First-principles data

Ba₂Ag₂NiO₂Se₂ in No. 139, point defect Sb_Se, 1 in 8 by HISS (remark: doubtful: the cells may be in different spin or electronic states, so their differences needn't come from the stated change) → net spin moment of the cell 7 μB
rock-salt PbSe in Fm-3m, Hf substituting for Pb, 6.25% Hf by DFT-LDA (remark: doubtful: the moment doesn't fit the electron count, so bands are partly filled on this k-mesh) → net spin moment of the cell 0.744 μB, largest spin moment on one atom 0.063 μB
CsCu₂Cl₂I in No. 11, point defect Clᵢ⁰, 24-atom cell by DFT-LDA (remark: doubtful) → net spin moment of the cell 0.005 μB, largest spin moment on one atom 0.001 μB
zincblende BN, point defect Co_B, 6.25% Co by TASK → net spin moment of the cell 4.006 μB, largest spin moment on one atom 2.809 μB
indium sulfide (In₂S₃) in No. 167, point defect Bi_S, 1 in 18 by r2SCAN meta-GGA (remark: doubtful: the moment doesn't fit the electron count, so bands are partly filled on this k-mesh) → net spin moment of the cell 0.750 μB, largest spin moment on one atom 0.213 μB
Zn₄SSe₂Te in No. 160, point defect As_S, 1 in 4 by DFT-LDA (remark: doubtful) → net spin moment of the cell 0.378 μB, largest spin moment on one atom 0.057 μB
M-YNbO₄, point defect Rh_Nb, 1 in 4 by r2SCAN meta-GGA → net spin moment of the cell 2 μB, largest spin moment on one atom 0.921 μB
rhombohedral BiFeO₃, point defect Ni_Fe, 1 in 6 by r2SCAN meta-GGA → net spin moment of the cell 1.995 μB, largest spin moment on one atom 3.952 μB
Ir-Pt-Cu compound Ir₃PtCu₄ in No. 12, point defect Mn_Cu (next to 6 Cu and 6 Ir), 1 in 16 by r2SCAN meta-GGA (remark: doubtful) → net spin moment of the cell 1.183 μB
Mg3MnN3 in Cmcm, neutral N vacancy (5-fold site), 28-atom cell by GGA-PBEsol (remark: doubtful: the moment doesn't fit the electron count, so bands are partly filled on this k-mesh) → net spin moment of the cell 0.677 μB, largest spin moment on one atom 2.098 μB
potassium nickel bromide (K₂NiBr₅) in No. 107, point defect Kᵢ⁰, 32-atom cell by r2SCAN meta-GGA → net spin moment of the cell 5 μB, largest spin moment on one atom 1.526 μB
iron oxide (Fe₂O₃) in No. 167, point defect P_O, 1 in 24 by HSE06 hybrid DFT (remark: doubtful: the cells may be in different spin or electronic states, so their differences needn't come from the stated change) → net spin moment of the cell 57 μB
NiTeO₂ in No. 1, point defect Au_Ni (4-fold site), 1 in 8 by TASK → net spin moment of the cell 1.006 μB, largest spin moment on one atom 1.520 μB
sodium tin gallium fluoride (NaSnGaF₆) in No. 149, point defect Cuᵢ⁰, 27-atom cell by r2SCAN meta-GGA → net spin moment of the cell 1 μB, largest spin moment on one atom 0.449 μB
indium gallium aluminum nitride (InGa₄Al₂N₇) in No. 8, point defect V_N⁰ (site 3 of 7), 42-atom cell by r2SCAN meta-GGA (remark: doubtful: the moment doesn't fit the electron count, so bands are partly filled on this k-mesh) → net spin moment of the cell 0.875 μB, largest spin moment on one atom 0.102 μB
calcium tin nitride (CaSnN₂) in No. 122, point defect C_N, 1 in 16 by GGA-PBEsol → net spin moment of the cell 1 μB, largest spin moment on one atom 0.487 μB